HSE06 predicts that rock-salt NbC (space group Fm-3m) (-1% biaxial strain in the (110) plane) has a calculated band gap of 0.00 eV. Measurements on unstrained NbC (NaCl type, Fm-3m) find a band gap of 0 eV (a metal, no gap).